Computed values

DD-RSH-CAM gives caesium zirconate (Cmcm) a calculated Eg (DD-RSH-CAM) of 7.16 eV.